detailed balance with unit sticking on optB88-vdW//rev-vdW-DF2 predicts that AlH3 adsorbed on Al-terminated theta-CuAl2(001) (remark: the same calculation in rev-vdW-DF2 missed its lab check on binding energies) has a log10 of the desorption rate constant in s⁻¹ (200 °C) of -2.7, a log10 of the desorption rate constant in s⁻¹ (300 °C) of 0.7 and a log10 of the desorption rate constant in s⁻¹ (400 °C) of 3.1.

detailed balance with unit sticking on rev-vdW-DF2 gives SiH3F/Mo(111) (remark: this method missed its lab check on binding energies; some starts fell apart, so it may be short-lived) a log10 of the desorption rate constant in s⁻¹ (200 °C) of 0.2, a log10 of the desorption rate constant in s⁻¹ (300 °C) of 3.0 and a log10 of the desorption rate constant in s⁻¹ (400 °C) of 4.9.

detailed balance with unit sticking on RPBE//rev-vdW-DF2 gives O2(ads) on Si-terminated MoSi2(112), tetragonal phase (remark: the same calculation in rev-vdW-DF2 missed its lab check on binding energies; the surface itself rearranges; some starts fell apart, so it may be short-lived) a log10 of the desorption rate constant in s⁻¹ (200 °C) of -0.6, a log10 of the desorption rate constant in s⁻¹ (300 °C) of 2.4 and a log10 of the desorption rate constant in s⁻¹ (400 °C) of 4.4.

detailed balance with unit sticking on optB88-vdW//rev-vdW-DF2 gives H2/Pt(111) (remark: the same calculation in rev-vdW-DF2 missed its lab check on binding energies) a log10 of the desorption rate constant in s⁻¹ (200 °C) of 11.5, a log10 of the desorption rate constant in s⁻¹ (300 °C) of 11.5 and a log10 of the desorption rate constant in s⁻¹ (400 °C) of 11.4.

detailed balance with unit sticking on rev-vdW-DF2 predicts that TiBr3 adsorbed on Al-terminated γ-TiAl(110) (remark: this method missed its lab check on binding energies) has a log10 of the desorption rate constant in s⁻¹ (200 °C) of -11.7, a log10 of the desorption rate constant in s⁻¹ (300 °C) of -6.6 and a log10 of the desorption rate constant in s⁻¹ (400 °C) of -3.1.

detailed balance with unit sticking on rev-vdW-DF2 gives CoF2/Co(0001) (remark: this method missed its lab check on binding energies) a log10 of the desorption rate constant in s⁻¹ (200 °C) of -12.0, a log10 of the desorption rate constant in s⁻¹ (300 °C) of -7.0 and a log10 of the desorption rate constant in s⁻¹ (400 °C) of -3.5.

detailed balance with unit sticking on optB88-vdW//rev-vdW-DF2 predicts that Al(CH3)Cl2 on Al/Sc-terminated Al3Sc(111) (remark: the same calculation in rev-vdW-DF2 missed its lab check on binding energies) has a log10 of the desorption rate constant in s⁻¹ (200 °C) of -1.0, a log10 of the desorption rate constant in s⁻¹ (300 °C) of 2.0 and a log10 of the desorption rate constant in s⁻¹ (400 °C) of 4.1.

detailed balance with unit sticking on optB88-vdW//rev-vdW-DF2 predicts that SiHI3/δ-Ni2Si(100) (Ni-terminated, axes b < a < c) (remark: the same calculation in rev-vdW-DF2 missed its lab check on binding energies; some starts fell apart, so it may be short-lived) has a log10 of the desorption rate constant in s⁻¹ (200 °C) of -7.2, a log10 of the desorption rate constant in s⁻¹ (300 °C) of -3.0 and a log10 of the desorption rate constant in s⁻¹ (400 °C) of -0.1.

detailed balance with unit sticking on r2SCAN+rVV10//rev-vdW-DF2 predicts that AlH(CH3)2 on Al/Ni-terminated NiAl(110) (remark: the same calculation in rev-vdW-DF2 missed its lab check on binding energies) has a log10 of the desorption rate constant in s⁻¹ (200 °C) of -4.5, a log10 of the desorption rate constant in s⁻¹ (300 °C) of -0.8 and a log10 of the desorption rate constant in s⁻¹ (400 °C) of 1.7.

detailed balance with unit sticking on r2SCAN+rVV10//rev-vdW-DF2 gives PH3/Rh(111) (remark: the same calculation in rev-vdW-DF2 missed its lab check on binding energies; the slab's lower magnetic state isn't used) a log10 of the desorption rate constant in s⁻¹ (200 °C) of -4.3, a log10 of the desorption rate constant in s⁻¹ (300 °C) of -1.0 and a log10 of the desorption rate constant in s⁻¹ (400 °C) of 1.4.

detailed balance with unit sticking on rev-vdW-DF2 predicts that Al(CH3)3/Cu(111) (remark: this method missed its lab check on binding energies) has a log10 of the desorption rate constant in s⁻¹ (200 °C) of 8.6, a log10 of the desorption rate constant in s⁻¹ (300 °C) of 9.9 and a log10 of the desorption rate constant in s⁻¹ (400 °C) of 10.8.

detailed balance with unit sticking on r2SCAN+rVV10//rev-vdW-DF2 gives Al(N(CH3)2)3 adsorbed on Al/Rh-terminated RhAl(110) (remark: the same calculation in rev-vdW-DF2 missed its lab check on binding energies) a log10 of the desorption rate constant in s⁻¹ (200 °C) of -11.3, a log10 of the desorption rate constant in s⁻¹ (300 °C) of -6.0 and a log10 of the desorption rate constant in s⁻¹ (400 °C) of -2.3.

detailed balance with unit sticking on optB88-vdW//rev-vdW-DF2 predicts that NiCp2 adsorbed on Si-terminated NiSi2(111) (remark: the same calculation in rev-vdW-DF2 missed its lab check on binding energies) has a log10 of the desorption rate constant in s⁻¹ (200 °C) of 6.1, a log10 of the desorption rate constant in s⁻¹ (300 °C) of 8.2 and a log10 of the desorption rate constant in s⁻¹ (400 °C) of 9.8.

detailed balance with unit sticking on r2SCAN+rVV10//rev-vdW-DF2 predicts that SiCl2(CH3)2 adsorbed on Ru(0001) (remark: the same calculation in rev-vdW-DF2 missed its lab check on binding energies) has a log10 of the desorption rate constant in s⁻¹ (200 °C) of 7.1, a log10 of the desorption rate constant in s⁻¹ (300 °C) of 8.6 and a log10 of the desorption rate constant in s⁻¹ (400 °C) of 9.7.

detailed balance with unit sticking on rev-vdW-DF2 gives AlI3 on Al/Co-terminated CoAl(110) (remark: this method missed its lab check on binding energies; an adsorbate has partly split) a log10 of the desorption rate constant in s⁻¹ (200 °C) of -19.5, a log10 of the desorption rate constant in s⁻¹ (300 °C) of -13.1 and a log10 of the desorption rate constant in s⁻¹ (400 °C) of -8.7.

detailed balance with unit sticking on optB88-vdW//rev-vdW-DF2 gives cyclo[CH(CH3)CH2CH2CH2CH2] adsorbed on Si-terminated PtSi(011) (axes b < a < c) (remark: the same calculation in rev-vdW-DF2 missed its lab check on binding energies) a log10 of the desorption rate constant in s⁻¹ (200 °C) of 10.0, a log10 of the desorption rate constant in s⁻¹ (300 °C) of 11.1 and a log10 of the desorption rate constant in s⁻¹ (400 °C) of 11.8.

detailed balance with unit sticking on rev-vdW-DF2 gives surface-bound Ta[N(CH3)2]5 on TaSi2(10-12) with silicon termination (remark: this method missed its lab check on binding energies) a log10 of the desorption rate constant in s⁻¹ (200 °C) of 8.6, a log10 of the desorption rate constant in s⁻¹ (300 °C) of 10.3 and a log10 of the desorption rate constant in s⁻¹ (400 °C) of 11.4.

detailed balance with unit sticking on optB88-vdW//rev-vdW-DF2 gives H2 on Si/Ti-terminated Ti5Si3(0001) (remark: the same calculation in rev-vdW-DF2 missed its lab check on binding energies; the program warned about an electronic state) a log10 of the desorption rate constant in s⁻¹ (200 °C) of 11.2, a log10 of the desorption rate constant in s⁻¹ (300 °C) of 11.7 and a log10 of the desorption rate constant in s⁻¹ (400 °C) of 12.0.

detailed balance with unit sticking on rev-vdW-DF2 gives MoCl5 adsorbed on Si-terminated Mo3Si(110) (remark: this method missed its lab check on binding energies) a log10 of the desorption rate constant in s⁻¹ (200 °C) of -20.2, a log10 of the desorption rate constant in s⁻¹ (300 °C) of -13.5 and a log10 of the desorption rate constant in s⁻¹ (400 °C) of -8.8.

detailed balance with unit sticking on r2SCAN+rVV10//rev-vdW-DF2 predicts that CH2NH on Co/Si-terminated CoSi2(110) (remark: the same calculation in rev-vdW-DF2 missed its lab check on binding energies) has a log10 of the desorption rate constant in s⁻¹ (200 °C) of -4.9, a log10 of the desorption rate constant in s⁻¹ (300 °C) of -1.0 and a log10 of the desorption rate constant in s⁻¹ (400 °C) of 1.6.

detailed balance with unit sticking on r2SCAN+rVV10//rev-vdW-DF2 gives CH3CH(CH3)CH3 adsorbed on Al/Ir-terminated IrAl(110) (remark: the same calculation in rev-vdW-DF2 missed its lab check on binding energies) a log10 of the desorption rate constant in s⁻¹ (200 °C) of 9.6, a log10 of the desorption rate constant in s⁻¹ (300 °C) of 10.6 and a log10 of the desorption rate constant in s⁻¹ (400 °C) of 11.2.

detailed balance with unit sticking on rev-vdW-DF2 predicts that cyclo[CH2CH2CH2CH2CH2] adsorbed on W(110) (remark: this method missed its lab check on binding energies) has a log10 of the desorption rate constant in s⁻¹ (200 °C) of 9.9, a log10 of the desorption rate constant in s⁻¹ (300 °C) of 11.0 and a log10 of the desorption rate constant in s⁻¹ (400 °C) of 11.7.

detailed balance with unit sticking on r2SCAN+rVV10//rev-vdW-DF2 gives H2O on N/Ti-terminated TiN(100) (remark: the same calculation in rev-vdW-DF2 missed its lab check on binding energies) a log10 of the desorption rate constant in s⁻¹ (200 °C) of 8.4, a log10 of the desorption rate constant in s⁻¹ (300 °C) of 9.5 and a log10 of the desorption rate constant in s⁻¹ (400 °C) of 10.3.

detailed balance with unit sticking on rev-vdW-DF2 gives Si2H6 adsorbed on Co/Si-terminated CoSi(100) (remark: this method missed its lab check on binding energies; some starts fell apart, so it may be short-lived) a log10 of the desorption rate constant in s⁻¹ (200 °C) of -6.6, a log10 of the desorption rate constant in s⁻¹ (300 °C) of -2.5 and a log10 of the desorption rate constant in s⁻¹ (400 °C) of 0.3.

detailed balance with unit sticking on optB88-vdW//rev-vdW-DF2 gives AlH(CH3)Cl adsorbed on Al-terminated Al3Ti(110) (remark: the same calculation in rev-vdW-DF2 missed its lab check on binding energies; some starts fell apart, so it may be short-lived) a log10 of the desorption rate constant in s⁻¹ (200 °C) of -0.5, a log10 of the desorption rate constant in s⁻¹ (300 °C) of 2.6 and a log10 of the desorption rate constant in s⁻¹ (400 °C) of 4.8.

detailed balance with unit sticking on r2SCAN+rVV10//rev-vdW-DF2 gives SiH2I2 on Si-terminated HfSi(210) (b < c < a setting) (remark: the same calculation in rev-vdW-DF2 missed its lab check on binding energies; some starts fell apart, so it may be short-lived) a log10 of the desorption rate constant in s⁻¹ (200 °C) of -5.2, a log10 of the desorption rate constant in s⁻¹ (300 °C) of -1.3 and a log10 of the desorption rate constant in s⁻¹ (400 °C) of 1.4.

detailed balance with unit sticking on r2SCAN+rVV10//rev-vdW-DF2 gives HCHO(ads) on Si-terminated TiSi2(111), C54 phase (remark: the same calculation in rev-vdW-DF2 missed its lab check on binding energies) a log10 of the desorption rate constant in s⁻¹ (200 °C) of 0.0, a log10 of the desorption rate constant in s⁻¹ (300 °C) of 3.0 and a log10 of the desorption rate constant in s⁻¹ (400 °C) of 5.1.

detailed balance with unit sticking on rev-vdW-DF2 gives the CH(SiCl3)CHCHCHCH ring adsorbed on the silicon-terminated (210) face of TiSi (axes ordered b < c < a) (remark: this method missed its lab check on binding energies) a log10 of the desorption rate constant in s⁻¹ (200 °C) of 7.2, a log10 of the desorption rate constant in s⁻¹ (300 °C) of 9.0 and a log10 of the desorption rate constant in s⁻¹ (400 °C) of 10.2.

detailed balance with unit sticking on rev-vdW-DF2 gives CpH adsorbed on Al-terminated Al3Ta(110) (remark: this method missed its lab check on binding energies) a log10 of the desorption rate constant in s⁻¹ (200 °C) of 8.3, a log10 of the desorption rate constant in s⁻¹ (300 °C) of 9.8 and a log10 of the desorption rate constant in s⁻¹ (400 °C) of 10.9.

detailed balance with unit sticking on RPBE//rev-vdW-DF2 gives CH2CHCHCH2 adsorbed on Ir(111) (remark: the same calculation in rev-vdW-DF2 missed its lab check on binding energies) a log10 of the desorption rate constant in s⁻¹ (200 °C) of 8.5, a log10 of the desorption rate constant in s⁻¹ (300 °C) of 10.3 and a log10 of the desorption rate constant in s⁻¹ (400 °C) of 11.5.

detailed balance with unit sticking on optB88-vdW//rev-vdW-DF2 gives WF6(ads) on Si-terminated WSi2(112), tetragonal phase (remark: the same calculation in rev-vdW-DF2 missed its lab check on binding energies) a log10 of the desorption rate constant in s⁻¹ (200 °C) of 3.7, a log10 of the desorption rate constant in s⁻¹ (300 °C) of 5.7 and a log10 of the desorption rate constant in s⁻¹ (400 °C) of 7.0.

detailed balance with unit sticking on r2SCAN+rVV10//rev-vdW-DF2 gives CH3NCH2 on Ni/Si-terminated NiSi(111) (remark: the same calculation in rev-vdW-DF2 missed its lab check on binding energies) a log10 of the desorption rate constant in s⁻¹ (200 °C) of -10.1, a log10 of the desorption rate constant in s⁻¹ (300 °C) of -5.2 and a log10 of the desorption rate constant in s⁻¹ (400 °C) of -1.7.